Calculations on ScPdPt6 in P4/mmm with r2SCAN yield a reflectivity at 450 nm of 64 %, a reflectivity at 550 nm of 63 %, a reflectivity at 633 nm of 62 % and a reflectivity at 650 nm of 63 %. With r2SCAN, we obtain for Y5Ni2Se2 in Cmce a reflectivity at 450 nm of 38 %, a reflectivity at 550 nm of 41 %, a reflectivity at 633 nm of 45 % and a reflectivity at 650 nm of 45 %. Calculations on Ta2WSeS5 in Cm with r2SCAN+rVV10 yield a reflectivity at 450 nm of 35 %, a reflectivity at 550 nm of 27 %, a reflectivity at 633 nm of 24 % and a reflectivity at 650 nm of 24 %. With r2SCAN, we obtain for Mn2NiIr in I-4m2 a reflectivity at 450 nm of 59 %, a reflectivity at 550 nm of 60 %, a reflectivity at 633 nm of 64 % and a reflectivity at 650 nm of 64 %.